Sn<sub>2</sub>PtS<sub>6</sub> (C2/m), two-dimensional structure, 2-layer slab; rVV10 (remark: doubtful); hole mass (harmonic mean over directions): 1.240 m_e
Ag<sub>5</sub>Al (P4/mmm), neutral Ag<sub>Al</sub>, 24 atoms/cell; r2SCAN; mean outward shift of the defect site's first shell of neighbours: 0.029 Å; largest shift of a host atom: 0.044 Å
ScAg<sub>8</sub>Zn<sub>4</sub> (C2/m); WC; density of states within about 0.4 eV of the Fermi level: 0.442 states/eV per atom
Co<sub>9</sub>Se<sub>8</sub> (I4/mmm), neutral Vac<sub>Co</sub> (7-fold site), 34 atoms/cell; rev-vdW-DF2; density of states within about 0.4 eV of the Fermi level: 0.555 states/eV per atom